Computed values

| crystal | system | method | remark | site-to-site jump distance across the barrier [Å] | max. net displacement of a matrix atom in the diffusion jump [Å] | Em of that single hop from its higher-energy site (coarser settings) [eV] | ΔE‡ for that one hop from the deeper to the shallower site (coarser settings) [eV] |
|---|---|---|---|---|---|---|---|
| As2Se3 with an amorphous structure | one Ar atom, at one cell's bottleneck, in a ring of 6 As and 5 Se atoms, centred 2.1 Å from the nearest atom of the undisturbed glass, closest contact Ar to As 3.09 Å | r²SCAN+rVV10 | a learned potential made the glass; the top is approximate, as no saddle converged | 5.3 | 1.3 | 0.38 | 0.67 |
| Sc2O3 with an amorphous structure | one Ne atom, at one cell's bottleneck, in a ring of 4 Sc and 4 O atoms, centred 1.54 Å from the nearest atom of the undisturbed glass, closest contact Ne to Sc 2.23 Å | r²SCAN+rVV10 | a learned potential made the glass; bonds of the glass change | 3.7 | 1.1 | 1.07 | 2.09 |
| Na2Si2O5 with an amorphous structure | one Ar atom, at one cell's bottleneck, in a ring of 4 Na, 3 Si and 7 O atoms, centred 0.98 Å from the nearest atom of the undisturbed glass, closest contact Ar to O 2.71 Å | r²SCAN+rVV10 | a learned potential made the glass; bonds of the glass change | 3.4 | 1.8 | 0.24 | 0.46 |
| GeSe with an amorphous structure | one H2O molecule, at the migration bottleneck of one glass model, centred 1.66 Å from the nearest atom before gas insertion, tightest contact 2.19 Å from guest H to host Se | r²SCAN+rVV10 | a learned potential made the glass; a lower path may be missing | 3.7 | 1.3 | 0.26 | 0.88 |
| GeSe2 with an amorphous structure | one HCl molecule, at the migration bottleneck of one glass model, centred 2.49 Å from the nearest atom before gas insertion, tightest contact 2.13 Å from guest H to host Se | r²SCAN+rVV10 | a learned potential made the glass; one of the path's saddles is unconfirmed, so the barrier may be too low | 5.3 | 1.0 | 0.37 | 0.98 |
| La2Si2O7 with an amorphous structure | one H2 molecule, at one cell's bottleneck, in a ring of 2 La, 3 Si and 5 O atoms, centred 1.76 Å from the nearest atom of the undisturbed glass, closest contact H to O 1.96 Å | r²SCAN+rVV10 | a learned potential made the glass; a structure isn't fully relaxed; the top is approximate, as no saddle converged | 3.2 | 0.4 | 0.60 | 0.65 |
| borosilicate glass with four B to 15 Si (modelled as Si30B8O72) | one He atom, at one cell's bottleneck, in a ring of 8 Si, 2 B and 10 O atoms, centred 1.99 Å from the nearest atom of the undisturbed glass, closest contact He to O 2.23 Å | r²SCAN+rVV10 | the glass is a bond-switching model | 5.1 | 0.1 | 0.31 | 0.42 |
| ZrSiO4 with an amorphous structure | one triplet O2 molecule, at one cell's bottleneck, in a ring of 2 Zr, 4 Si and 6 O atoms, centred 1.7 Å from the nearest atom of the undisturbed glass, closest contact O to O 2.41 Å | r²SCAN+rVV10 | a learned potential made the glass; the search can miss sites where the gas takes an electron or reacts | 5.2 | 1.0 | 0.66 | 1.82 |